formula  space group  case  method  remark  result
Mn₂FeNi(110) slab  P4/mmm  4.0 Å film  DFT-PBEsol  -  DOS within ~0.2 eV of EF 0.861 states/eV per atom; maximum site-projected spin moment 3.631 μB
Ta3NbC4  C2/m  -  DFT-r2SCAN  -  DOS within ~0.2 eV of EF 0.327 states/eV per atom
Pt2CdZn  -  (110) film, about 8 Å thick  DFT-r2SCAN  -  DOS within ~0.2 eV of EF 0.317 states/eV per atom
MnZn₃(0001) slab  P6₃/mmc  4.3 Å film  DFT-PBE  doubtful  DOS within ~0.2 eV of EF 0.599 states/eV per atom; spin polarization ratio near the Fermi energy -45.15 %
RuCuAl₄(100) slab  P4/nmm  6.2 Å film  r²SCAN+SOC  -  DOS within ~0.2 eV of EF 0.501 states/eV per atom
Ti₃Nb₂N₅(001) slab  Immm  15.2 Å film  DFT-PBEsol  -  DOS within ~0.2 eV of EF 0.481 states/eV per atom
TaW(100) slab  Cmmm  14.4 Å film  DFT-r2SCAN  -  DOS within ~0.2 eV of EF 0.896 states/eV per atom
W₂MoSi₆(100) slab  C2/m  11.8 Å film  DFT-PBEsol  -  DOS within ~0.2 eV of EF 0.348 states/eV per atom
Ag  -  slab model of the (0001) surface, about 14 Å thick  WC  -  DOS within ~0.2 eV of EF 0.307 states/eV per atom
Ti  -  (11-20) film, about 7 Å thick  DFT-PBEsol  doubtful  DOS within ~0.2 eV of EF 1.086 states/eV per atom
W₄Re  R3̄m  -  DFT-r2SCAN  -  DOS within ~0.2 eV of EF 0.598 states/eV per atom
Co₂AgCu(010) slab  Cm  6.5 Å film  vdW-DF-cx  -  DOS within ~0.2 eV of EF 1.044 states/eV per atom; spin polarization ratio near the Fermi energy -70.13 %; maximum site-projected spin moment 1.810 μB
Fe2CoNi  I-4m2  (100) surface, 5.3 Å film  DFT-PBE  -  DOS within ~0.2 eV of EF 1.125 states/eV per atom; spin polarization ratio near the Fermi energy -64.67 %; maximum site-projected spin moment 2.947 μB
Hf₂ZrC₃(001) slab  Immm  9.9 Å film  DFT-PBE  -  DOS within ~0.2 eV of EF 0.324 states/eV per atom
NiSi  Pmmn  -  DFT-PBE  -  DOS within ~0.2 eV of EF 0.288 states/eV per atom; mean Fermi velocity ⟨vF⟩ 5.749 10⁵ m/s
TaNbAl6  C2/m  (010) surface, 3.8 Å film  DFT-PBEsol  -  DOS within ~0.2 eV of EF 0.996 states/eV per atom
TiVGeSi₃(100) slab  C2  4.1 Å film  DFT-PBE  -  DOS within ~0.2 eV of EF 0.502 states/eV per atom
Hf₂S(101̄0) slab  P6₃/mmc  11.6 Å film  DFT-PBEsol  -  DOS within ~0.2 eV of EF 0.714 states/eV per atom
Ni₂In₃(0001) slab  P3̄m1  10.5 Å film  DFT (LDA)  -  DOS within ~0.2 eV of EF 0.469 states/eV per atom
GaAl₂  I4/mmm  -  DFT-PBE  -  DOS within ~0.2 eV of EF 0.418 states/eV per atom
SnSb  -  slab model of the (100) surface, about 15 Å thick  DFT-PBE  doubtful  DOS within ~0.2 eV of EF 0.434 states/eV per atom
ordered NiGe₀.₅Si₀.₅(110) slab  Pmm2  9.0 Å film  DFT-PBEsol  -  DOS within ~0.2 eV of EF 0.272 states/eV per atom
TiSTe  P3m1  nanosheet, 3 layers  PBE+D3(BJ)  -  DOS within ~0.2 eV of EF 0.442 states/eV per atom
IrCu  P4/mmm  (110) surface, 15.0 Å film  DFT-PBE  -  DOS within ~0.2 eV of EF 1.602 states/eV per atom